Calculated properties

- Si3N4 (silicon nitride) (P6_3/m, hexagonal), β-Si3N4 prototype, compression ∥ [2-1-10], all other σ_ij = 0: r2SCAN meta-GGA true compressive stress (at 12% compressive strain) 34.5 GPa, true compressive stress (at 14% compressive strain) 38.0 GPa, true compressive stress (at 14.2% compressive strain) 38.1 GPa
- Nb2N (diniobium nitride) (P-31m, trigonal), vacancy-assisted W migration, substitutional on the Nb site, paired with V_Nb: PBEsol on r2SCAN geometries (remark: the same calculation in r2SCAN missed its lab check) activation energy of diffusion at a fixed vacancy concentration 3.54 eV
- MgNiGe (Pnma, orthorhombic): DFT (PBEsol) (remark: not checked against measurements) electron-phonon coupling constant λ 0.324, transport electron-phonon coupling constant λ_tr (along a) 0.325, transport electron-phonon coupling constant λ_tr (along b) 0.337, transport electron-phonon coupling constant λ_tr (along c) 0.288, logarithmic average phonon energy ω_log 14.1 meV
- NiAl (nickel monoaluminide) (Pm-3m, cubic), P bound to the Ni vacancy, P adjacent to 8 Al and 6 Ni, including the cost of creating the Ni vacancy, relative to gas-phase P2 and pure nickel: PBEsol on rescaled r2SCAN geometries (remark: not checked against measurements) solution energy (without zero-point energy) 0.82 eV, solution energy (with zero-point energy from r2SCAN) 0.84 eV